Lu$_2$O$_3$ (R$\bar{3}$c, #167) by r2SCAN → effective mass of holes in the a–b plane 4.0 m0, hole eff. mass (c direction) 3.9 m0
LaScTcO$_6$ (C2, #5) by r2SCAN → hole mass 13° off [10$\bar{1}$] 7.8 m0, m*$_h$,b 15 m0, hole mass 28° off [101] 18 m0
LiWF$_6$ (P$\bar{1}$, #2) by r2SCAN+U → hole mass 24° off [1$\bar{1}$1] 9.7 m0, hole mass 13° off [10$\bar{1}$] 14 m0, hole mass 12° off [011] 35 m0
Hf$_3$SnO$_8$ (P2, #3) by r2SCAN → m*$_h$,b 2.2 m0, m$_h$ at 35° to [001] 5.2 m0, m* of holes at 35° from the normal to (100) 6.0 m0
NaBa$_3$OsO$_6$ (R$\bar{3}$c, #167) by r2SCAN → effective mass of holes in the a–b plane 16 m0, hole eff. mass (c direction) 14 m0
C$_4$H$_5$BK$_2$O$_7$ (P2$_1$2$_1$2$_1$, #19) by r2SCAN+rVV10 → m*$_h$,b 13 m0, m$_h$* along a 22 m0
CsBa2YBr8 (P2/m) by r2SCAN+rVV10 → hole mass 7° off the a-axis 0.72 m0, effective mass of holes at 7° to the ab-plane normal 9.2 m0
K2U(BO3)2 (R-3m) by r2SCAN+U → effective mass of holes in the a–b plane 6.6 m0
CuPt$_2$S$_4$ (P2/m, #10) by r2SCAN → m$_h$ at 27° to [001] 0.38 m0, m*$_h$,b 1.4 m0, m* of holes at 27° from the normal to (100) 1.9 m0
LiVO2 (C2/m) by r2SCAN+U → hole mass 11° off the a-axis 1.4 m0, m*$_h$,b 4.2 m0, effective mass of holes at 11° to the ab-plane normal 7.8 m0
Cm$_2$Br$_5$ (P2$_1$/m, #11) by r2SCAN+rVV10 → m*$_h$,b 1.4 m0, m$_h$* along a 1.7 m0
Na2InPuI6 (No. 146) by r2SCAN+rVV10 → effective mass of holes in the a–b plane 1.6 m0, hole eff. mass (c direction) 1.9 m0
NdCrS$_3$ (Pnma, #62) by r2SCAN → m*$_h$,b 0.36 m0, m$_h$* along a 0.48 m0, hole eff. mass (c direction) 2.5 m0
thortveitite-type Sc$_2$Si$_2$O$_7$ by r2SCAN → hole mass 31° off the a-axis 1.9 m0, m*$_h$,b 7.8 m0, effective mass of holes at 31° to the ab-plane normal 8.0 m0
C$_{10}$H$_{12}$O$_4$S (P2$_1$, #4) by r2SCAN+rVV10 → m*$_h$,b 1.7 m0, hole mass 2° off the a-axis 23 m0
Ca$_2$MnTcN$_4$ (Pmmn, #59) by r2SCAN → m$_h$* along a 0.83 m0, hole eff. mass (c direction) 3.6 m0, m*$_h$,b 8.7 m0
TlOsBr$_6$ (C2/c, #15) by r2SCAN+rVV10 → m$_h$* along a 1.1 m0, m*$_h$,b 1.3 m0, hole effective mass perpendicular to the ab plane 2.0 m0
Ba$_2$CuO$_3$ (Immm, #71) by r2SCAN → m*$_h$,b 0.23 m0, hole eff. mass (c direction) 6.9 m0, m$_h$* along a 29 m0
MgTa$_2$O$_6$ (P321, #150) by r2SCAN → effective mass of holes in the a–b plane 9.3 m0, hole eff. mass (c direction) 1.6 m0
Rb$_4$At$_3$Br (Cmmm, #65) by r2SCAN+rVV10 → hole eff. mass (c direction) 1.2 m0, m*$_h$,b 9.4 m0, m$_h$* along a 12 m0
MnTa$_3$(PO$_4$)$_6$ (P1, #1) by r2SCAN+U → hole mass 13° off [101] 4.8 m0, hole mass 13° off [110] 5.6 m0
Ba$_7$Ti(BO$_3$)$_6$ (R$\bar{3}$, #148) by r2SCAN → effective mass of holes in the a–b plane 8.6 m0, hole eff. mass (c direction) 5.4 m0
KUTaS6 (No. 149) by r2SCAN+rVV10 → effective mass of holes in the a–b plane 1.0 m0, hole eff. mass (c direction) 1.0 m0
Eu$_2$BN$_2$Br (R$\bar{3}$m, #166) by r2SCAN → effective mass of holes in the a–b plane 17 m0, hole eff. mass (c direction) 28 m0
EuCd$_2$I$_6$ (R$\bar{3}$m, #166) by r2SCAN+rVV10 → effective mass of holes in the a–b plane 6.8 m0
ZnSiAsP (I212121) by r2SCAN → hole eff. mass (c direction) 0.39 m0, m$_h$* along a 0.42 m0, m*$_h$,b 0.47 m0
K$_2$Ca$_2$Ge$_2$O$_7$ (P$\bar{3}$1m, #162) by r2SCAN → effective mass of holes in the a–b plane 6.1 m0, hole eff. mass (c direction) 2.3 m0
K2Tl2OsO6 (C2/m) by r2SCAN → m$_h$ at 4° to [001] 0.14 m0, m*$_h$,b 0.82 m0, m* of holes at 4° from the normal to (100) 1.7 m0
Li$_2$O$_2$ (P$\bar{6}$m2, #187) by r2SCAN → effective mass of holes in the a–b plane 3.4 m0, hole eff. mass (c direction) 1.9 m0
Ca3InN3 (P63/m) by r2SCAN → effective mass of holes in the a–b plane 3.5 m0, hole eff. mass (c direction) 0.66 m0
SrCa3(CO3)4 (R32) by r2SCAN → effective mass of holes in the a–b plane 4.2 m0, hole eff. mass (c direction) 7.8 m0
AgScF$_4$ (P2$_1$/c, #14) by r2SCAN → effective mass of holes at 11° to the ab-plane normal 3.6 m0, m*$_h$,b 3.8 m0, hole mass 11° off the a-axis 7.0 m0